First-principles data

1. CdSe (space group P63mc), wurtzite structure, in shear on (10-10) along [-12-10], other stresses relaxed: RPBE Cauchy shear stress at 1.4% shear strain 0.20 GPa, Cauchy shear stress at 3.5% shear strain 0.49 GPa, Cauchy shear stress at 7% shear strain 0.95 GPa, Cauchy shear stress at 10.5% shear strain 1.38 GPa, Cauchy shear stress at 14% shear strain 1.74 GPa, Cauchy shear stress at 17.5% shear strain 2.04 GPa
2. non-crystalline In–Ga–Zn oxide with [In]:[Ga]:[Zn] = 1:3:6, O atom (bonded to 1 Ga and 3 Zn; 2.42 Å from the defect) at interstitial H (charge +1; as a hydroxyl; nearest metals Zn at 2.3 Å, Zn at 2.4 Å, Ga at 2.5 Å, Zn at 2.6 Å and Ga at 2.7 Å): HSE06 on r²SCAN geometries (remark: such values missed their lab check; a learned potential made the glass; the sign means little, as η is near 1) ¹⁷O quadrupolar coupling constant C_Q 2.77 MHz
3. P substituting for Al at the Σ5 (210)[001] symmetric tilt grain boundary in CsCl-type NiAl, 5.45 solute atoms per nm²: PBEsol + Landauer transport (remark: the same calculation in r2SCAN missed its lab check on pure metals' clean boundaries; may not be converged) excess specific resistance relative to the clean boundary 0.144 fΩ m², specific resistance (resistance × area) 0.927 fΩ m², R̄ 48.7 %, Landauer conductance per unit area 0.5247 ×10¹⁵ S/m²
4. non-crystalline In–Ga–Zn oxide with [In]:[Ga]:[Zn] = 2:1:3, O atom (bonded to 1 Ga and 3 Zn; 2.85 Å from the defect) at interstitial H (charge +1; as a hydroxyl; nearest metals Zn at 2.3 Å, Ga at 2.5 Å, Ga at 2.6 Å, In at 2.6 Å and In at 2.9 Å): r²SCAN (remark: such values missed their lab check; a learned potential made the glass) ¹⁷O quadrupolar coupling constant C_Q -2.83 MHz, asymmetry parameter η of the electric field gradient tensor 0.82
5. conversion of adsorbed HCOOH and adsorbed fluorine into adsorbed HCOO and adsorbed HF on Pt(111): rev-vdW-DF2 (remark: this method missed its lab check; a lower minimum lies just before the saddle; the top lies below the separated reactants or products) reaction barrier referenced to the separately adsorbed reactants -0.33 eV
6. zircon (ZrSiO4), hydrogen interstitial next to a missing zirconium atom, charge -3, atom: Zr with 8 O at 1.98 to 2.44 Å, 3.5 Å from the defect: HSE06 ΔSCF on r²SCAN geometries (remark: such values missed their lab check, which had only other elements) Zr 3d binding energy shift with respect to the pristine bulk -1.21 eV
7. CH4 adsorbed on the CH3-precovered Al-terminated Al3Ti(110) surface (8.6 CH3/nm²), surface cell area 1.4 nm²: RPBE//rev-vdW-DF2 (remark: the same calculation in rev-vdW-DF2 missed its lab check on clean surfaces; the surface itself rearranges; the layer rearranges into a lower form than its reference; an adsorbed state may be short-lived; the layer has a lower arrangement that the search missed; the layer is metastable) adsorption energy E_ads (negative = bound) 0.05 eV, weakening of adsorption relative to the clean surface (positive if weaker) 0.01 eV
8. bare w-ZnO(10-10), ordered monolayer of the thiol C2H6S (R-SH → RS* + H*, R = ethyl, H* on a surface anion), coverage 2.98 molecules nm⁻², 1 per surface cell: optB88-vdW on rev-vdW-DF2 geometries (remark: this kind of calculation missed its lab check; such changes were mostly too negative) coating-induced work function change Δφ from the vacuum level shift under flat-band conditions -1.12 eV
9. ligand redistribution Rh(CH2CHCH2)(CO)2(g) + SiCl(CH3)3(g) → RhCl(CO)2(g) + Si(CH2CHCH2)(CH3)3(g): PW6B95-D3(BJ)//ωB97X-D3(BJ) (remark: not checked against measurements) TS enthalpy at 298 K relative to separated reactants (singlet pathway, step 1 of 2) 107.8 kJ/mol
10. Al1 Os1 (space group Pm-3m), unsupported 0.42-nm-thick nanosheet with (110) faces, made, conduction along [1-10] at 300 K, 2 atomic planes thick: PBEsol + non-self-consistent spin-orbit coupling on rescaled r²SCAN geometries (remark: not checked against measurements) ballistic electrical conductance per unit transverse length 4.82 G₀/nm, ballistic electrical conductance divided by cross-section area 0.882 ×10¹⁵ S/m², ballistic conductance per unit area relative to bulk 0.705, conductivity ratio σ/σ_bulk assuming equal, constant relaxation times 0.341
11. In-Ga-O in the amorphous phase (In:Ga at. ratio 3:1), hydroxyl's O at interstitial H (charge -1; with two electrons trapped on metals): LAK on r²SCAN geometries (remark: such values missed their lab check; a learned potential made the glass; most sites may ionize in a larger cell; some sites aren't minima in HSE06; some sites include a lasting rearrangement of the glass; most sites are probably less stable than at charge +1) average absolute quadrupolar coupling constant C_Q of O-17, 9 sites bonded to 3 In 4.58 MHz, 4-site mean of the magnitude of C_Q = eQV_zz/h for O-17 bound to 1 In and 1 Ga 5.06 MHz
12. hydroxylated (-111) face of monoclinic-phase HfO2 with singly coordinated OH at 2.3 nm⁻² and bridging OH at 2.3 nm⁻², band of the umbrella of CH3 bonded to S (one mode per cell) at the reacting site after the step OH* + MeSO3H → O3SMe* + H2O, cell area 1.3 nm²: GGA-PBEsol (remark: not checked against measurements; the product may have lower forms; rough, from few k-points) in-plane infrared intensity Ix + Iy per cell 13 km/mol